First-principles data

Compound, System, Functional, Remark, Initial-state O 1s core-level binding energy shift relative to the O average in the defect-free film [eV], Initial-state chemical shift of the O 1s XPS binding energy from the same atom's defect-free value [eV]
"In-Ga-Zn oxide (amorphous, 2:1:2 metal atomic ratio)", "O atom (bonded to 3 In and 1 Zn; 3.47 Å from the defect) at an O vacancy (charge 0; the missing O was bonded to 1 Ga and 3 Zn; nearest metals Zn at 1.2 Å, Ga at 1.9 Å, Zn at 2.3 Å, Zn at 2.6 Å and Zn at 3.6 Å)", r2SCAN meta-GGA, not checked against measurements; a learned potential made the glass; with the core hole its sign may differ, 0.60, 0.14
"In-Ga-Zn oxide (amorphous, 2:1:3 metal atomic ratio)", "O atom (bonded to 1 In and 2 Ga; 2.96 Å from the defect) at an O vacancy holding one H (charge -1; as H on metal; the missing O was bonded to 1 In and 3 Zn; nearest metals In at 1.6 Å, Zn at 2.0 Å, Zn at 2.0 Å, Zn at 2.2 Å and Zn at 3.1 Å)", r2SCAN meta-GGA, "not checked against measurements; a learned potential made the glass; it may ionize in a larger cell; metals trap two of the electrons, and in HSE06 such forms are almost never as stable as charge +1; without the cell's charged background, about 0.2 eV higher per unit of positive charge; with the core hole its sign may differ", 0.14, -0.13